## ZnIn (P63/mmc, No. 194)
r²SCAN results
reflectance at 450 nm: 86 %
reflectance at 550 nm: 86 %
reflectance at 633 nm: 86 %
reflectance at 650 nm: 86 %

## Ti5CoGa4 (P4/mmm)
r²SCAN results
V_zz at the Co nucleus: 0.41 ×10²¹ V/m²
Co quadrupolar asymmetry parameter η_Q: 0.00
absolute value of the nuclear quadrupole coupling constant of cobalt: 4.15 MHz
highest ν_NQR(Co): 0.888 MHz